Computed values

Task: estimate the DFT-PBEsol result for TaV2N [C2/m].
Answer: Poisson's ratio (Hill average) 0.299, longitudinal speed of sound in a polycrystal 6.333 km/s, transverse speed of sound in a polycrystal 3.389 km/s and elastic Debye temperature 490.6 K

Q: What does DFT-PBEsol give for CrCo2 [Immm]?
A: The Poisson's ratio (Hill average) is 0.276, the longitudinal speed of sound in a polycrystal is 7.142 km/s, the transverse speed of sound in a polycrystal is 3.975 km/s and the elastic Debye temperature is 605.4 K.

Q: What does DFT-PBEsol give for PtCuAl2 [Cm]?
A: The Poisson's ratio (Hill average) is 0.372, the longitudinal speed of sound in a polycrystal is 4.724 km/s, the transverse speed of sound in a polycrystal is 2.130 km/s and the elastic Debye temperature is 297.6 K.

Q: What does DFT-PBEsol give for Mo2CSi [Pmm2]?
A: The Poisson's ratio (Hill average) is 0.336, the longitudinal speed of sound in a polycrystal is 6.969 km/s, the transverse speed of sound in a polycrystal is 3.462 km/s and the elastic Debye temperature is 496.8 K.

Q: What does DFT-HSE06 give for RuPdNi2 [P4/mmm]?
A: The Poisson's ratio (Hill average) is 0.326, the longitudinal speed of sound in a polycrystal is 5.697 km/s, the transverse speed of sound in a polycrystal is 2.897 km/s and the elastic Debye temperature is 418.8 K.

Task: estimate the DFT-PBEsol result for Ba2ZrPtO6 [Fm-3m].
Answer: Poisson's ratio (Hill average) 0.275, longitudinal speed of sound in a polycrystal 6.127 km/s, transverse speed of sound in a polycrystal 3.413 km/s and elastic Debye temperature 474.1 K

Q: What does DFT-PBEsol give for Nb2H [C222]?
A: The Poisson's ratio (Hill average) is 0.402, the longitudinal speed of sound in a polycrystal is 5.441 km/s, the transverse speed of sound in a polycrystal is 2.204 km/s and the elastic Debye temperature is 318.3 K.

Q: What does DFT-PBEsol give for ordered Sn0.5Si0.5HfO4 [C2/m] (remark: doubtful: two programs disagree under PBEsol)?
A: The Poisson's ratio (Hill average) is 0.280 and the longitudinal speed of sound in a polycrystal is 6.904 km/s.

Task: estimate the SevenNet-l3i5 (machine-learned potential) result for SrYGa4 [F-43m].
Answer: Poisson's ratio (Hill average) 0.372, longitudinal speed of sound in a polycrystal 3.709 km/s, transverse speed of sound in a polycrystal 1.673 km/s and elastic Debye temperature 201.2 K

Task: estimate the DFT-PBEsol result for Na3VO4 [P-43m].
Answer: Poisson's ratio (Hill average) 0.329, longitudinal speed of sound in a polycrystal 5.510 km/s, transverse speed of sound in a polycrystal 2.784 km/s and elastic Debye temperature 378.8 K

Q: What does DFT-PBEsol give for Cs2SrCdBr6 [Fm-3m]?
A: The Poisson's ratio (Hill average) is 0.325, the longitudinal speed of sound in a polycrystal is 2.908 km/s, the transverse speed of sound in a polycrystal is 1.480 km/s and the elastic Debye temperature is 148.5 K.

Q: What does DFT-HSE06 give for CaZnSn [F-43m]?
A: The Poisson's ratio (Hill average) is 0.219, the longitudinal speed of sound in a polycrystal is 4.277 km/s, the transverse speed of sound in a polycrystal is 2.566 km/s and the elastic Debye temperature is 288.9 K.

Task: estimate the DFT-PBEsol result for Sr2PtAl [Amm2].
Answer: Poisson's ratio (Hill average) 0.321, longitudinal speed of sound in a polycrystal 3.184 km/s, transverse speed of sound in a polycrystal 1.635 km/s and elastic Debye temperature 177.7 K

Task: estimate the DFT-PBEsol result for RuRh2 [Immm].
Answer: Poisson's ratio (Hill average) 0.239, longitudinal speed of sound in a polycrystal 6.764 km/s, transverse speed of sound in a polycrystal 3.961 km/s and elastic Debye temperature 550.0 K

Q: What does DFT-PBEsol give for Ba2HfTaO6 [Fm-3m]?
A: The Poisson's ratio (Hill average) is 0.278, the longitudinal speed of sound in a polycrystal is 5.948 km/s, the transverse speed of sound in a polycrystal is 3.299 km/s and the elastic Debye temperature is 454.9 K.

Q: What does DFT-PBEsol give for ZrWV4 [F-43m]?
A: The Poisson's ratio (Hill average) is 0.429, the longitudinal speed of sound in a polycrystal is 5.155 km/s, the transverse speed of sound in a polycrystal is 1.815 km/s and the elastic Debye temperature is 250.1 K.

Task: estimate the DFT-PBEsol result for Ba2ZrMnO6 [Fm-3m] (remark: not the ground state).
Answer: Poisson's ratio (Hill average) 0.243, longitudinal speed of sound in a polycrystal 6.908 km/s, transverse speed of sound in a polycrystal 4.024 km/s and elastic Debye temperature 566.9 K

Task: estimate the DFT-PBEsol result for CoCuAl2 [Imm2].
Answer: Poisson's ratio (Hill average) 0.355, longitudinal speed of sound in a polycrystal 6.127 km/s, transverse speed of sound in a polycrystal 2.904 km/s and elastic Debye temperature 423.2 K

Task: estimate the DFT-PBEsol result for pyrite-type RuS2 [Pa-3] (at 3 GPa).
Answer: Poisson's ratio (Hill average) 0.235, longitudinal speed of sound in a polycrystal 7.831 km/s, transverse speed of sound in a polycrystal 4.608 km/s and elastic Debye temperature 626.9 K

Task: estimate the DFT-PBEsol result for CoPt2Cu [Pmmm].
Answer: Poisson's ratio (Hill average) 0.316, longitudinal speed of sound in a polycrystal 4.800 km/s, transverse speed of sound in a polycrystal 2.488 km/s and elastic Debye temperature 351.5 K

Task: estimate the WC result for GaNbO4 [F-43m].
Answer: Poisson's ratio (Hill average) 0.413, longitudinal speed of sound in a polycrystal 6.628 km/s, transverse speed of sound in a polycrystal 2.555 km/s and elastic Debye temperature 293.2 K

Q: What does DFT-PBEsol give for SrCaAl2 [Amm2]?
A: The Poisson's ratio (Hill average) is 0.222, the longitudinal speed of sound in a polycrystal is 4.769 km/s, the transverse speed of sound in a polycrystal is 2.852 km/s and the elastic Debye temperature is 307.2 K.

Q: What does SG4 give for NbCo4Al [F-43m]?
A: The Poisson's ratio (Hill average) is 0.314, the longitudinal speed of sound in a polycrystal is 6.701 km/s, the transverse speed of sound in a polycrystal is 3.492 km/s and the elastic Debye temperature is 511.5 K.

Q: What does BEEF-vdW give for Cu7Ge [Fm-3m]?
A: The Poisson's ratio (Hill average) is 0.341, the longitudinal speed of sound in a polycrystal is 4.494 km/s, the transverse speed of sound in a polycrystal is 2.209 km/s and the elastic Debye temperature is 316.5 K.

Task: estimate the PBEsol+D3 result for Cs2SrCdCl6 [Fm-3m].
Answer: Poisson's ratio (Hill average) 0.303, longitudinal speed of sound in a polycrystal 3.819 km/s, transverse speed of sound in a polycrystal 2.030 km/s and elastic Debye temperature 215.0 K

Task: estimate the DFT-PBEsol result for InTiZnGa [Pmmm].
Answer: Poisson's ratio (Hill average) 0.244, longitudinal speed of sound in a polycrystal 5.042 km/s, transverse speed of sound in a polycrystal 2.934 km/s and elastic Debye temperature 381.5 K

Task: estimate the DFT-PBEsol result for W2IrRh [Pmm2].
Answer: Poisson's ratio (Hill average) 0.272, longitudinal speed of sound in a polycrystal 5.575 km/s, transverse speed of sound in a polycrystal 3.120 km/s and elastic Debye temperature 423.2 K

Q: What does DFT-PBEsol give for ordered Hf0.5Zr0.5B [Amm2]?
A: The Poisson's ratio (Hill average) is 0.193, the longitudinal speed of sound in a polycrystal is 6.394 km/s, the transverse speed of sound in a polycrystal is 3.945 km/s and the elastic Debye temperature is 552.1 K.

Task: estimate the DFT-PBEsol result for Cs2AgRhF6 [Fm-3m].
Answer: Poisson's ratio (Hill average) 0.358, longitudinal speed of sound in a polycrystal 3.571 km/s, transverse speed of sound in a polycrystal 1.680 km/s and elastic Debye temperature 219.3 K

Q: What does DFT-PBEsol give for PdCu7 [Fm-3m]?
A: The Poisson's ratio (Hill average) is 0.335, the longitudinal speed of sound in a polycrystal is 5.166 km/s, the transverse speed of sound in a polycrystal is 2.572 km/s and the elastic Debye temperature is 377.5 K.

Q: What does DFT-PBEsol give for ScZr3N [Pm-3m]?
A: The Poisson's ratio (Hill average) is 0.277, the longitudinal speed of sound in a polycrystal is 6.141 km/s, the transverse speed of sound in a polycrystal is 3.410 km/s and the elastic Debye temperature is 428.4 K.

Task: estimate the DFT-PBEsol result for V3Ru [Pm-3n].
Answer: Poisson's ratio (Hill average) 0.328, longitudinal speed of sound in a polycrystal 6.786 km/s, transverse speed of sound in a polycrystal 3.436 km/s and elastic Debye temperature 486.2 K